{"compound": "4H-CSi", "system": "carbon–phosphorus complex (Cᵢ–P(Si)), 4H polytype, charge 0, spin 1/2, on the hexagonal site of Si, about Cs symmetry, nucleus: P with 4 C at 1.67 to 1.82 Å, part of the defect, 1.67 Å from the atom with the most spin", "method": "DD-PBE0 on HSE06 geometries", "remark": "the isotropic part lacks core polarization", "isotropic ³¹P hyperfine coupling constant [MHz]": -52.2, "b(³¹P) (A∥ = a + 2b) [MHz]": -3.74}
{"compound": "the gas-phase reaction Fe(Me-amd)3 + H2O → Fe(OH)(Me-amd)2 + HMe-amd", "system": "Me-amd: N,N'-dimethylacetamidinato", "method": "ωB97M(2)//PBE0-D3(BJ)", "remark": "not checked against measurements; the saddle lies below the separated products; a ground state's spin is unsure; the barrier from the reactants' complex may be much higher", "Δ‡H (one step, 298 K, from separated reactants) [kJ mol⁻¹]": 7.0}
{"compound": "the gas-phase dissociative ionization e⁻ + AlOCl2 → AlOCl + Cl⁺ + 2 e⁻", "method": "CCSD(T)//ωB97X-D3(BJ)", "remark": "not checked against measurements", "thermodynamic energy threshold E_thr at 0 K [eV]": 16.07}
{"compound": "periclase (MgO)", "system": "indium-on-magnesium substitution (InMg), q = +1, defect density 1×10²⁰ cm⁻³, without phonon-carrier scattering", "method": "HSE06 (partly with r²SCAN force constants) + T-matrix and Boltzmann transport", "remark": "the same calculation in r2SCAN missed its lab check on dopants that give free carriers", "LTC at room temperature with the defect modelled solely by its mass difference ΔM [W/(m·K)]": 44.5}
{"compound": "Si(100)-(2×1), with one H on each dimer atom", "system": "etch step (*Si)2(*SiH)SiF + HF(g) + H2O(g) → (*Si)(*SiH)SiF2 + *SiH + H2O(g) (HF breaking the Si-Si back bond, with H2O as the proton's relay; biaxially strained by +2%), 1.23 nm² cell", "method": "r²SCAN+rVV10", "remark": "not checked against measurements", "ΔE_ads of the co-adsorbed reactant pair (negative if favorable) [eV]": -0.95, "ΔE_rxn with reactants and products at infinite separation [eV]": -0.96, "reaction energy from separated reactants to adsorbed products [eV]": -1.35, "desorption energy E_des of the volatile product [eV]": 0.39}
{"compound": "a-InGaZnO (In:Ga:Zn = 1:3:6)", "system": "O atom (bonded to 1 In, 1 Ga and 2 Zn; 2.73 Å from the defect) at interstitial H (charge -1; as H on metal; nearest metals Zn at 1.7 Å, In at 1.8 Å, In at 2.7 Å, Zn at 3.3 Å and In at 3.4 Å)", "method": "r2SCAN meta-GGA", "remark": "not checked against measurements; a learned potential made the glass; usually not the lowest form at this charge; without the cell's charged background, about 0.2 eV higher per unit of positive charge; with the core hole its sign may differ", "initial-state chemical shift of the O 1s binding energy from its mean in the defect-free film [eV]": -0.39, "initial-state oxygen 1s core-electron binding energy minus that of the same atom without the defect [eV]": -0.01}
{"compound": "Rh adatoms on a Rh(111) slab", "system": "surface cell area 1.01 nm²", "method": "rev-vdW-DF2", "remark": "not checked against measurements", "average formation energy per adsorbate at a coverage of 1.0 nm⁻², relative to bulk Rh [eV]": 1.55, "average formation energy per adsorbate at a coverage of 15.9 nm⁻², relative to bulk Rh [eV]": -0.01}
{"compound": "gaseous MnMe(CO)2", "system": "name: dicarbonyl(methyl)manganese", "method": "r²SCAN-D4//ωB97X-D3(BJ)", "remark": "not checked against measurements", "vertical ionization energy [eV]": 7.19, "first adiabatic ionization energy [eV]": 6.94, "EA (vertical) [eV]": 1.20, "adiabatic electron affinity (AEA) [eV]": 1.64, "vertical detachment energy (VDE) of the anion [eV]": 2.02}
{"compound": "(0001) surface of β-Si₃N₄ covered by 6.0 NH₂ and 6.0 NH per nm²", "system": "reaction N-H* + Sn(NMe2)4 → N-Sn(NMe2)3* + HNMe2 (first ligand exchange), 1.50 nm² surface cell", "method": "r²SCAN+rVV10", "remark": "not checked against measurements", "precursor-state adsorption energy before reaction (negative = bound) [eV]": -0.91, "energy of the separated products relative to the separated reactants [eV]": -0.63, "energy of reaction from isolated reactants to isolated products, at the best site identified [eV]": -0.69, "reaction energy from separated reactants to adsorbed products, before desorption [eV]": -0.36}
{"compound": "GaInO₄Zn", "space_group": "R3m", "system": "phosphorus-on-oxygen substitution (PO), ordered configuration, Ga3Zn1-coordinated O site, defect charge -1, 1×10²⁰ defects per cm³, scattering by free carriers not included", "method": "HSE06 (partly with r²SCAN force constants) + T-matrix and Boltzmann transport", "remark": "the same calculation in r2SCAN missed its lab check on dopants that give free carriers; the real, disordered material conducts heat much less well", "average phonon-defect scattering rate at 0.5 THz due to the mass difference only [ns⁻¹]": 0.00024, "average phonon-defect scattering rate at 1 THz due to the mass difference only [ns⁻¹]": 0.0038, "average phonon-defect scattering rate at 1.5 THz due to the mass difference only [ns⁻¹]": 0.019, "average phonon-defect scattering rate at 2 THz due to the mass difference only [ns⁻¹]": 0.053, "average phonon-defect scattering rate at 3 THz due to the mass difference only [ns⁻¹]": 0.33, "average phonon-defect scattering rate at 4 THz due to the mass difference only [ns⁻¹]": 0.95}
{"compound": "SiMe2(NMe2)2 adsorbed on a free monolayer of MoS2", "system": "molecular adsorption, coverage 0.72 nm⁻²", "method": "HSE06-D3//r²SCAN+rVV10", "remark": "not checked against measurements", "E_ad (negative values indicate attraction to the surface) [eV]": -0.75}
{"compound": "gas-phase reaction Cu(dmap)2 → CuH(dmap) + CH3N(CH3)CH2C(CH3)O", "system": "dmap: 1-dimethylamino-2-propoxide", "method": "optB88-vdW//PBE0-D3(BJ)", "remark": "not checked against measurements", "ΔH_298K of reaction [kJ mol⁻¹]": 179.7}
{"compound": "fifth intermediate in the aqueous cleavage of the Si-N bond of Si(NH2)2F-NH2 (a cluster model of silicon nitride) by water (helped by H3PO4)", "system": "3 further explicit waters, etchant at 1 mol/L, associative path; at this point: adduct", "method": "ωB97M-V/SMD//B3LYP-D4", "Wiberg bond order between the central Si and the leaving N": 0.46, "central Si atomic charge (IAO) [e]": 1.82, "intrinsic atomic orbital (IAO) charge of the departing nitrogen [e]": -0.76}
{"compound": "substrate-free ZrO₂ film with a thickness of 8 cation layers, cut parallel to the (011) plane of the polar Pca21 crystal", "system": "polar c axis, OH⁻ groups added to the positive face and H⁺ ions to the negative face, 1 of each per 38 Å² surface cell", "method": "LDA on r²SCAN+rVV10 geometries", "remark": "not checked against measurements", "specific surface energy (mean of both faces, relative to the crystal and free H2O at 0 K) [J/m2]": 1.21, "ΔE vs. bulk m-phase (P21/c) and free H₂O at 0 K [meV per cation]": 397.3, "energy of the uncleaved crystal above the bulk monoclinic phase (space group P21/c) [meV per cation]": 40.1}
{"compound": "aqueous oxidation of the Si-H bond of Si(OSiH3)3-H (a cluster model of silicon's native oxide) by peracetic acid with HF", "system": "nonconcerted oxidation, 3 additional explicit H₂O, 1 M preformed etchant complex", "method": "B3LYP-D4/C-PCM", "remark": "this method missed its lab check", "free energy rise between the two structures that determine the ωB97M-V barrier (25 °C) [kJ mol⁻¹]": 93.4}
{"compound": "clean (0001) facet of Ru", "system": "reaction [C4H9S]* + Ru(EtCp)(NC4H4) → EtCp* + [C4H9S]Ru(NC4H4) (Ru(EtCp)(NC4H4) = (ethylcyclopentadienyl)(pyrrolyl)ruthenium) at a full inhibitor layer of butanethiol (bound by BuSH → C4H9S* + ½ H2; 5.7 per nm²), supercell area 1.57 nm², p_gas = 10 Pa", "method": "transition-state theory on rev-vdW-DF2//r²SCAN+rVV10", "remark": "not checked against measurements; a structure isn't fully relaxed; an inhibitor lifts off the surface, over an unknown barrier; from a constrained structure, not a true saddle; its electronic state is in doubt; with estimated vibrations", "log10(k/s⁻¹) from the adsorbed state at 250 °C": -45.8}
{"compound": "amorphous In-Ga-Zn oxide (In:Ga:Zn = 3:1:1)", "system": "O atom (bonded to 3 In; 3.80 Å from the defect) at an O vacancy (charge +2; the missing O was bonded to 3 In; nearest metals In at 2.1 Å, In at 2.2 Å, In at 2.3 Å, In at 3.2 Å and In at 3.3 Å)", "method": "LAK on r²SCAN geometries", "remark": "such values missed their lab check; a learned potential made the glass", "¹⁷O C_Q [MHz]": 5.10}
{"compound": "SiHF₃ on Mo(321)", "method": "detailed balance with unit sticking on r²SCAN+rVV10//rev-vdW-DF2", "remark": "the same calculation in rev-vdW-DF2 missed its lab check on binding energies; some starts fell apart, so it may be short-lived", "log10 of the rate constant for desorption in s⁻¹ at 200 °C": 10.0, "log10 of the rate constant for desorption in s⁻¹ at 300 °C": 10.9, "log10 of the rate constant for desorption in s⁻¹ at 400 °C": 11.4}
{"compound": "gas-phase reaction Al(MeCp)Cl2 → AlHCl2 + cyclo[C(CH2)CHCHCHCH]", "method": "CCSD(T)//PBE0-D3(BJ)", "remark": "not checked against measurements", "ΔH_298K of reaction [kJ mol⁻¹]": 190.7}
{"compound": "gaseous WH2F⁻", "system": "quintet, anion of: fluorodihydridotungsten", "method": "PBE0-D3(BJ)//ωB97X-D3(BJ)", "remark": "the singlet is spin-contaminated, so the true gap may differ much", "electronic energy of the S = 0 state relative to the S = 2 state [eV]": 0.72}
{"compound": "AsGa", "space_group": "F4̄3m", "system": "primary knock-on arsenic atom, individual trajectory, 144-atom cell, T = 0 K, struck atom bound to 4 Ga atoms and given 13.1 eV of kinetic energy, directed about 3° from [100] and 52° from the direction of a bonding partner, Ga atom 4.3 Å forward along the recoil axis at a lateral offset of 1.9 Å", "method": "r²SCAN molecular dynamics", "PKA displacement at t = 62.1 fs [Å]": 2.61, "PKA displacement at t = 92.14 fs [Å]": 3.24, "PKA displacement at t = 137.14 fs [Å]": 3.67, "PKA displacement at t = 204.64 fs [Å]": 4.12, "PKA displacement at t = 302.14 fs [Å]": 4.48, "PKA displacement at t = 452.14 fs [Å]": 5.23}
{"compound": "Cu", "space_group": "Fm3̄m", "system": "substrate-free layer, 5.06 nm thick, parallel to the (110) plane, 40 monolayers, 300 K, transport along [11̄0], projected onto atomic spheres", "method": "r2SCAN meta-GGA", "relative contribution of atomic layer 1 from the top to the ballistic conductance [%]": 2.3, "relative contribution of atomic layer 2 from the top to the ballistic conductance [%]": 2.5, "relative contribution of atomic layer 3 from the top to the ballistic conductance [%]": 2.5, "relative contribution of atomic layer 4 from the top to the ballistic conductance [%]": 2.4, "relative contribution of atomic layer 5 from the top to the ballistic conductance [%]": 2.6, "relative contribution of atomic layer 6 from the top to the ballistic conductance [%]": 2.5}
{"compound": "bare W(110)", "system": "inhibitor layer of benzoic acid (bound by PhCOOH → C7H5O2* + ½ H2), 1.48 nm² cell", "method": "RPBE//r²SCAN+rVV10", "remark": "r2SCAN+rVV10 missed its lab check on layers' densities and losses", "saturation packing density, limited by available sites or by a loss of over 2.0 eV in energy gain relative to the first molecule [molecules per nm²]": 2.0}
{"compound": "F on O's site in amorphous In-Ga-Zn oxide (In:Ga:Zn = 2:1:1)", "system": "at an O site originally bonded to In at 2.02 Å, In at 2.06 Å, In at 2.12 Å", "method": "DD-PBE0", "remark": "a learned potential made the glass; not checked against measurements; one site in one model", "reaction energy ΔE for V_O (charge 0) + ½F₂ → filled site (charge +1) with E_F at the conduction band minimum (negative if favourable) [eV]": -3.67, "reaction energy ΔE for V_O (charge +2) + ½F₂ → filled site (charge +1) with E_F at the conduction band minimum (negative if favourable) [eV]": -4.89}